Computed values

r²SCAN+rVV10 run on trigonal SrMg2As2 (10-11) covered by orthorhombic Fe3C (110) finished: shortest interatomic distance across the interface = 2.32 Å, interface dipole = 1.66 eV
r²SCAN+rVV10 run on hexagonal WS2 (0001) covered by α-Tl (0001) finished: shortest interatomic distance across the interface = 3.20 Å, interface dipole = -0.742 eV
r²SCAN+rVV10 run on I4/m Nb5Se4(110) on Cmcm Al2TiO5(011) finished: shortest interatomic distance across the interface = 2.24 Å, interface dipole = 0.00484 eV
r²SCAN+rVV10 run on cubic Ag2O (100) covered by 1T-PtTe2 (0001) finished: shortest interatomic distance across the interface = 2.77 Å, interface dipole = -0.133 eV
r²SCAN+rVV10 run on cubic ZrO2 (111) covered by cubic CoSi2 (111), lattice match 2 finished: shortest interatomic distance across the interface = 1.70 Å, interface dipole = 1.12 eV
r²SCAN+rVV10 run on trigonal Ge2As2Te5 (0001) covered by hexagonal NbSe2 (0001) finished: shortest interatomic distance across the interface = 3.51 Å, interface dipole = 1.12 eV
r²SCAN+rVV10 run on cubic Si (100) covered by hexagonal CaP (10-10) finished: shortest interatomic distance across the interface = 2.27 Å
r²SCAN+rVV10 run on R3m NiS(10-11) on R-3m CaGa2As2(10-14) finished: shortest interatomic distance across the interface = 2.30 Å, interface dipole = 1.56 eV
r²SCAN+rVV10 run on Fm-3m Al(110) on Immm Na2PtO2(001), fit 2 finished: shortest interatomic distance across the interface = 1.92 Å, interface dipole = 2.99 eV
r²SCAN+rVV10 run on rhombohedral Bi2Te2S (0001) covered by cubic C (111) finished: shortest interatomic distance across the interface = 2.37 Å
r²SCAN+rVV10 run on rhombohedral AlF3 (11-20) covered by NaCl-type ThP (100) finished: shortest interatomic distance across the interface = 2.39 Å, interface dipole = -2.25 eV
r²SCAN+rVV10 run on P-6m2 TaN(11-20) on P63/mmc ScAl3C3(0001) finished: shortest interatomic distance across the interface = 2.03 Å, interface dipole = 2.31 eV